With r2SCAN, we obtain for the F interstitial (F_i) in Zn4SeS3 (space group P-43m, no. 215) (an ordered alloy) a fluorine Bader net charge at a total defect charge of +1 of -0.78 e and a fluorine Bader net charge at a total defect charge of -1 of -0.82 e.